Calculated properties

A surface Hf atom (bonded to 5 O and H; 0.8 Å below the adsorbate-free surface's top heavy atom; one of 2 alike) beside reacted trisilylamine (split into H8NSi3 (on Hf and O) and H (on Hf)) on bare (001) surface of monoclinic HfO2 (coverage 0.95 per nm²) was studied in PBEsol ΔSCF on r2SCAN+rVV10 geometries (remark: its lab check passed, but had no case like this; the surface is metastable, as it has a lower form; its calibration, in a metal, may not carry over; other products may be lower; less sure for a transition metal in a compound), where its Hf 4f7/2 BE (vs. E_vac of the adsorbate-free surface, one-point calibration to experiment) equals 21.76 eV.